Computed values

Task: estimate the HSE06//r2SCAN+rVV10 result for Ge(110) with top-site H termination (one H per top Ge atom) and 0.7 Br per nm² substituted for H (simulation cell with a 1.36 nm² cross-section parallel to the surface) (remark: r2SCAN+rVV10 missed its lab check on level shifts).
Answer: shift of the vacuum level from the unmodified surface (against the potential deep in the slab) 0.25 eV

Task: estimate the RPBE//r2SCAN+rVV10 result for initially bare rutile SnO2(110), after adsorbing 2.3 HBr per nm² (1.29 nm² cell) (remark: sensitive to the slab's thickness).
Answer: shift of the vacuum level from the unmodified surface (against the potential deep in the slab) -0.02 eV

Task: estimate the r2SCAN+rVV10 result for β-Si3N4(10-10) with 4.5 NH2 and 4.5 NH per nm², after adsorbing 3.0 HCl per nm² (1.32 nm² cell).
Answer: shift of the vacuum level from the unmodified surface (against the potential deep in the slab) 1.47 eV

Q: What does r2SCAN+rVV10 give for GaN(101̄0) with one NH₂ on each top Ga and one H on each top N, after adsorption of 6.1 HCl per nm² (simulation cell with a 0.99 nm² cross-section parallel to the surface)?
A: The shift of the vacuum level from the unmodified surface (against the potential deep in the slab) is 1.14 eV.

Task: estimate the rev-vdW-DF2//r2SCAN+rVV10 result for AlN(101̄0) terminated by one OH per top Al and one H per top N, after OH→Br substitution of 4.3 per nm² (simulation cell with a 0.93 nm² cross-section parallel to the surface) (remark: the starting surface has a lower form).
Answer: shift of the vacuum level from the unmodified surface (against the potential deep in the slab) 0.95 eV

Q: What does r2SCAN+rVV10 give for diamond(100)(2×1) + 2.0 Cl/nm², adsorbed on the bare symmetric-dimer surface (simulation cell with a 1.01 nm² cross-section parallel to the surface) (remark: r2SCAN+rVV10's magnetism here may be an artefact; this method missed its lab check on level shifts)?
A: The shift of the vacuum level from the unmodified surface (against the potential deep in the slab) is 0.08 eV.

Q: What does HSE06//r2SCAN+rVV10 give for a rearranged form of fluorinated wurtzite ZnO(10-10), with F, after adsorbing 4.5 HF per nm² (1.34 nm² cell) (remark: a rebuilt layer, which a real surface needn't reach)?
A: The shift of the vacuum level from the unmodified surface (against the potential deep in the slab) is -0.44 eV.

Q: What does rev-vdW-DF2//r2SCAN+rVV10 give for the initially clean α-Al₂O₃(11̄02) surface with 1.6 O atoms per nm² each replaced by 2 Br (simulation cell with a 1.22 nm² cross-section parallel to the surface) (remark: a rebuilt layer, which a real surface needn't reach)?
A: The shift of the vacuum level from the unmodified surface (against the potential deep in the slab) is 0.69 eV.

Q: What does r2SCAN+rVV10 give for initially clean Si(111)-(2×2) adatom–rest-atom surface after adsorption of 11.7 I atoms per nm² (simulation cell with a 1.53 nm² cross-section parallel to the surface) (remark: a rebuilt layer, which a real surface needn't reach; this method missed its lab check on level shifts)?
A: The shift of the vacuum level from the unmodified surface (against the potential deep in the slab) is 0.91 eV.

Q: What does RPBE//r2SCAN+rVV10 give for a rearranged configuration of clean monoclinic ZrO₂(001) after HBr adsorption at 0.9 molecules/nm² (simulation cell with a 1.07 nm² cross-section parallel to the surface)?
A: The shift of the vacuum level from the unmodified surface (against the potential deep in the slab) is -0.21 eV.

Task: estimate the rev-vdW-DF2//r2SCAN+rVV10 result for initially bare tetragonal SrTiO3(001), TiO2-ended, after replacing 5.0 O per nm² by 2 F each (1.21 nm² cell) (remark: a rebuilt layer, which a real surface needn't reach; the slab may be too thin).
Answer: shift of the vacuum level from the unmodified surface (against the potential deep in the slab) 0.59 eV

Task: estimate the HSE06//r2SCAN+rVV10 result for initially bare α-quartz SiO2(0001), closed by siloxane bridges, after replacing 2.8 O per nm² by 2 Cl each (1.44 nm² cell) (remark: a rebuilt layer, which a real surface needn't reach).
Answer: shift of the vacuum level from the unmodified surface (against the potential deep in the slab) 0.00 eV

Task: estimate the RPBE//r2SCAN+rVV10 result for initially bare hexagonal La2O3(0001), after adsorbing 11.6 HBr per nm² (1.20 nm² cell) (remark: a rebuilt layer, which a real surface needn't reach).
Answer: shift of the vacuum level from the unmodified surface (against the potential deep in the slab) 2.00 eV

Q: What does RPBE//r2SCAN+rVV10 give for anatase TiO₂(001) following replacement of oxygen by fluorine on the bare surface, 7.0 O/nm² removed and 2 F added per O (simulation cell with a 1.28 nm² cross-section parallel to the surface) (remark: the starting surface has a lower form)?
A: The shift of the vacuum level from the unmodified surface (against the potential deep in the slab) is 2.02 eV.